At the r2SCAN meta-GGA level, Y₄N₂Se₂S (C2/m, #12) (temperature: 300 K) shows a phonon frequency at 50% of cumulative κ_lat (grain size 100 nm) of 86 1/cm and a phonon frequency at 90% of cumulative κ_lat (grain size 100 nm) of 199 1/cm.
According to r2SCAN+rVV10, AgPSe₃F₆ (C2/m, #12) (remark: without LO-TO splitting) has a top zone-centre optical mode of 830 1/cm.